r2SCAN meta-GGA run on Sr3CaZrO6 in R-3c, (10-11) surface finished: specific surface energy = 1.09 J m-2
r2SCAN meta-GGA run on C8 Hf12 Sb9 in R3̄m finished: density = 9.80 g cm⁻³, signed distance to the hull of all other phases (positive above) = 69 meV atom⁻¹, cohesive energy per atom = 6.25 eV/atom, electronic density of states at the Fermi level N(E_F) = 0.45 per eV per atom
r2SCAN+rVV10 run on Cu7 S1 in P4/nmm finished: formation energy from the elements = -0.04 eV/atom
r2SCAN+rVV10 run on KBa12Ir4 in Im-3, (301) surface finished: specific surface energy = 0.41 J m-2
r2SCAN meta-GGA run on Ti4Mo3Co in R-3m, (02-21) surface finished: work function Φ = 3.86 eV
r2SCAN meta-GGA run on R-niobia(001) surface in C2/m finished: specific surface energy = 0.62 J m-2
r2SCAN meta-GGA run on LiZr2Zn3 in P4332 finished: maximum magnetic moment on an individual atom = 0.74 Bohr magnetons, J_s = 0.27 T, unsigned degree of spin polarisation at E_F = 6 %, E(lowest non-FM order) − E(FM) = 71 meV per magnetic atom
r2SCAN meta-GGA run on Al1 Cu2 Ni1 S4 in I4̄, neutral vacant Cu site (Vac_Cu), Cu-rich conditions finished: E_form = 1.42 eV
r2SCAN+rVV10 run on Cd1 Lu2 Se4 in Imma finished: formation energy from the elements = -1.64 eV/atom
r2SCAN meta-GGA run on Al1 As1 Co4 Mn2 in I4₁/amd finished: magnetization M = 1.25 Bohr magnetons per atom
r2SCAN meta-GGA run on SrCa2AlO4F in I4/mcm finished: compression modulus = 114 GPa
r2SCAN meta-GGA run on Ba1 Rh1 Sb1 in P2₁3 finished: density = 6.87 g cm⁻³, signed distance to the hull of all other phases (positive above) = 13 meV atom⁻¹, cohesive energy per atom = 4.25 eV/atom, electronic density of states at the Fermi level N(E_F) = 0.25 per eV per atom
r2SCAN meta-GGA run on S5 Ta9 in Aem2 finished: formation energy from the elements = -0.77 eV/atom
HSE06 hybrid DFT run on As3 In1 O6 in P2₁ finished: V/N = 18.9 Å3/atom
r2SCAN meta-GGA run on B33 nickel titanium in Cmcm finished: density = 6.54 g cm⁻³, signed distance to the hull of all other phases (positive above) = -32 meV atom⁻¹, cohesive energy per atom = 5.07 eV/atom, electronic density of states at the Fermi level N(E_F) = 0.38 per eV per atom; vs experiment: TiNi (phase not stated): density 6450 kg/m³
r2SCAN meta-GGA run on Co3 Fe1 Ga1 Ge1 Ti2 in Cmme finished: density = 7.98 g cm⁻³, signed distance to the hull of all other phases (positive above) = 45 meV atom⁻¹, cohesive energy per atom = 4.81 eV/atom, electronic density of states at the Fermi level N(E_F) = 0.26 per eV per atom
r2SCAN+rVV10 run on CsLaTe2 in R-3m finished: V/N = 42.9 Å3/atom
r2SCAN+rVV10 run on TlCaAl3Si5O16 in P-1 finished: compression modulus = 58 GPa
r2SCAN meta-GGA run on Al6 Ir1 Ni6 Si2 in R3m finished: compression modulus = 178 GPa
HSE06 hybrid DFT run on Ir1 La1 O3 in Pnma finished: magnetization M = 0.00 Bohr magnetons per atom
r2SCAN meta-GGA run on lithium gallium oxide (LiGaO₂) in I4₁/amd finished: formation energy from the elements = -2.14 eV/atom
r2SCAN+rVV10 run on S6 Ta3 Ti1(011) surface in Cmcm finished: work function Φ = 4.56 eV
vdW-DF3-opt2 run on PdW18S35 in P3m1 finished: density = 7.87 g cm⁻³, signed distance to the hull of all other phases (positive above) = 24 meV atom⁻¹
r2SCAN meta-GGA run on BaGa2ZrO6 in P-1 finished: formation energy from the elements = -2.81 eV/atom